First-principles data

According to rev-vdW-DF2, Ru(cyclo[CCHCHCHCH])Cp adsorbed on Ru(10-15) (remark: this method missed its lab check) has a formation energy (against Ru(s), CH4(g) and H2(g)) of 8.01 eV. At the HSE06 on r2SCAN geometries level, an O atom (bonded to 1 In, 1 Ga and 1 Zn; to 1 In and 3 Zn without the defect; 1.64 Å from the defect) at an O vacancy holding one H (charge +1; as H on metal; the missing O was bonded to 1 In, 1 Ga and 1 Zn; nearest metals In at 1.7 Å, Ga at 2.1 Å, Zn at 2.2 Å, Zn at 2.8 Å and Ga at 3.0 Å) in InGaZnO4 quenched into the amorphous state at 3 K ps⁻¹ (remark: such values missed their lab check; a learned potential made the glass) shows a quadrupole coupling C_Q of ¹⁷O of 5.17 MHz.